Crystal  Space group  Case  Functional  Remark  Migration barrier for interstitial Cu along the easiest path [eV]
RaSrNb4N8  P-31m  -  r2SCAN (on a learned potential's structures, which DFT didn't relax again where its forces were small, with any size correction from that potential's own relaxations)  -  0.811
Ti3GeO8  C222, no. 21  -  r2SCAN (on a learned potential's structures, which DFT didn't relax again where its forces were small, with any size correction from that potential's own relaxations)  -  0.851
SmBi2O4Cl  P4/mmm, no. 123  -  r2SCAN (on a learned potential's structures, which DFT didn't relax again where its forces were small, with any size correction from that potential's own relaxations)  -  0.57
Gd2Si2O7  Pnma  -  r2SCAN (on a learned potential's structures, which DFT didn't relax again where its forces were small, with any size correction from that potential's own relaxations)  -  1.615
olivine-type CaMgGeO4  -  -  r2SCAN (on a learned potential's structures, which DFT didn't relax again where its forces were small, with any size correction from that potential's own relaxations)  -  0.704
CaCoSi2O6  C2/c, no. 15  -  r2SCAN+U (on a learned potential's structures, which DFT didn't relax again where its forces were small, with any size correction from that potential's own relaxations)  -  0.314
CaNiSi2O6 clinopyroxene  -  -  r2SCAN (on a learned potential's structures, which DFT didn't relax again where its forces were small, with any size correction from that potential's own relaxations)  -  0.304
samarium aluminum oxide Sm3AlO6  R-3, no. 148  -  r2SCAN (on a learned potential's structures, which DFT didn't relax again where its forces were small, with any size correction from that potential's own relaxations)  -  1.513
LaLuO3  Pnma  ion: Cu, by: interstitial, directions: 1  r2SCAN (on a learned potential's structures, which DFT didn't relax again where its forces were small, with any size correction from that potential's own relaxations)  -  0.389
magnesium metaborate  C2/c, no. 15  -  r2SCAN (on a learned potential's structures, which DFT didn't relax again where its forces were small, with any size correction from that potential's own relaxations)  here with no correction for the supercell's size  0.731
barium zirconium borate  R-3c, no. 167  -  r2SCAN (on a learned potential's structures, which DFT didn't relax again where its forces were small, with any size correction from that potential's own relaxations)  -  0.174
lithium manganese vanadium oxide LiMnVO4  Cmcm, no. 63  -  r2SCAN+U (on a learned potential's structures, which DFT didn't relax again where its forces were small, with any size correction from that potential's own relaxations)  -  0.434
Mn5O8  C2/m  -  r2SCAN+U (on a learned potential's structures, which DFT didn't relax again where its forces were small, with any size correction from that potential's own relaxations)  here with no correction for the supercell's size  0.324
rutile (titania)  -  -  r2SCAN (on a learned potential's structures, which DFT didn't relax again where its forces were small, with any size correction from that potential's own relaxations)  -  0.063
witherite (BaCO3)  Pnma  -  r2SCAN (on a learned potential's structures, which DFT didn't relax again where its forces were small, with any size correction from that potential's own relaxations)  -  0.585
calcia  -  -  r2SCAN (on a learned potential's structures, which DFT didn't relax again where its forces were small, with any size correction from that potential's own relaxations)  -  0.124
FeCrTeO6  P42nm  -  r2SCAN+U (on a learned potential's structures, which DFT didn't relax again where its forces were small, with any size correction from that potential's own relaxations)  -  1.393
manganosite (manganese monoxide)  -  -  r2SCAN+U (on a learned potential's structures, which DFT didn't relax again where its forces were small, with any size correction from that potential's own relaxations)  here with no correction for the supercell's size  0.21
Ba3In2O6  Pmc21  -  r2SCAN (on a learned potential's structures, which DFT didn't relax again where its forces were small, with any size correction from that potential's own relaxations)  here with no correction for the supercell's size  1.501
nickel orthophosphate  Cmce, no. 64  -  r2SCAN+U (on a learned potential's structures, which DFT didn't relax again where its forces were small, with any size correction from that potential's own relaxations)  -  1.595
PaVO5  Pbcm  ion: Cu, by: interstitial, directions: 1  r2SCAN (on a learned potential's structures, which DFT didn't relax again where its forces were small, with any size correction from that potential's own relaxations)  -  0.952
scandium molybdenum nitride Sc3MoN4  I-43m, no. 217  ion: Cu, by: interstitial, directions: 1  r2SCAN (on a learned potential's structures, which DFT didn't relax again where its forces were small, with any size correction from that potential's own relaxations)  -  1.282
barium nickel oxide Ba3NiO4  R-3c, no. 167  -  r2SCAN (on a learned potential's structures, which DFT didn't relax again where its forces were small, with any size correction from that potential's own relaxations)  -  0.656
barium yttrium iron oxide BaYFeO4  Pnma, no. 62  -  r2SCAN+U (on a learned potential's structures, which DFT didn't relax again where its forces were small, with any size correction from that potential's own relaxations)  -  0.578
magnesium titanium nitride MgTiN2  R-3m, no. 166  -  r2SCAN (on a learned potential's structures, which DFT didn't relax again where its forces were small, with any size correction from that potential's own relaxations)  here with no correction for the supercell's size  0.955
samarium neptunium oxide Sm6NpO12  R-3, no. 148  ion: Cu, by: interstitial, directions: 1  r2SCAN (on a learned potential's structures, which DFT didn't relax again where its forces were small, with any size correction from that potential's own relaxations)  -  1.397
Mg3TeO6  R-3  -  r2SCAN (on a learned potential's structures, which DFT didn't relax again where its forces were small, with any size correction from that potential's own relaxations)  -  0.853
hafnium titanium oxide Hf3TiO8  P-1, no. 2  -  r2SCAN (on a learned potential's structures, which DFT didn't relax again where its forces were small, with any size correction from that potential's own relaxations)  -  1.693
BaSrNiWO6  P4/nmm, no. 129  ion: Cu, by: interstitial, directions: 1  r2SCAN+U (on a learned potential's structures, which DFT didn't relax again where its forces were small, with any size correction from that potential's own relaxations)  here with no correction for the supercell's size  0.813
tribarium silicate  I4/mcm, no. 140  -  r2SCAN (on a learned potential's structures, which DFT didn't relax again where its forces were small, with any size correction from that potential's own relaxations)  -  0.969
Gd4Ga2O9  P21/c  -  r2SCAN (on a learned potential's structures, which DFT didn't relax again where its forces were small, with any size correction from that potential's own relaxations)  -  0.742
Ga2Si2O7  C2/c, no. 15  ion: Cu, by: interstitial, directions: 1  r2SCAN (on a learned potential's structures, which DFT didn't relax again where its forces were small, with any size correction from that potential's own relaxations)  -  0.202